crystal	system	method	remark	quadrupole coupling C_Q of ¹⁷O [MHz]
amorphous InGaZnO4 of low density (4.75 g/cm³)	O atom (bonded to 1 In and 2 Ga; 1.83 Å from the defect) at an O vacancy (charge +2; the missing O was bonded to 2 In and 1 Ga; nearest metals Ga at 1.7 Å, In at 2.5 Å, In at 2.7 Å, Zn at 3.1 Å and In at 3.4 Å)	HSE06 on r2SCAN geometries	such values missed their lab check; a learned potential made the glass	5.98